Computed values

1. low-density amorphous InGaZnO4 (4.75 g/cm³), In atom (neighbours O at 2.16, 2.20, 2.34, 2.44 and 2.47 Å; nearest metal Ga at 3.06 Å; 2.06 Å from the defect) with the most spin in its sphere at an O vacancy (charge +1; the missing O was bonded to 1 In and 3 Zn; nearest metals In at 2.1 Å, Zn at 2.1 Å, Zn at 2.4 Å, Zn at 3.0 Å and Zn at 3.1 Å): HSE06 on r2SCAN geometries (remark: a learned potential made the glass; it may ionize in a larger cell; this form is never the stable one in HSE06) net s spin on the atom (in its PAW sphere) 0.190 electrons, net p spin on the atom (in its PAW sphere) 0.049 electrons, net d spin on the atom (in its PAW sphere) 0.005 electrons